Calculations on tetragonal YFe₂Si₂ [I4/mmm] with DFT-r2SCAN yield a u_rms,∥c(Y, 298 K) of 0.074 angstrom, a r.m.s. amplitude of thermal vibration of Y transverse to the c-axis at T = 298 K of 0.065 angstrom, a u_rms,∥c(Fe, 298 K) of 0.064 angstrom, a r.m.s. amplitude of thermal vibration of Fe transverse to the c-axis at T = 298 K of 0.076 angstrom, a u_rms,∥c(Si, 298 K) of 0.070 angstrom and a r.m.s. amplitude of thermal vibration of Si transverse to the c-axis at T = 298 K of 0.071 angstrom.
Calculations on orthorhombic TlAgTe [Pnma] with r2SCAN+rVV10 yield an rms displacement of Tl along the a axis at 298 K of 0.186 angstrom, a u_rms(Tl) along b at 298 K of 0.173 angstrom, a u_rms,∥c(Tl, 298 K) of 0.173 angstrom, an rms displacement of Ag along the a axis at 298 K of 0.235 angstrom, a u_rms(Ag) along b at 298 K of 0.161 angstrom and a u_rms,∥c(Ag, 298 K) of 0.176 angstrom.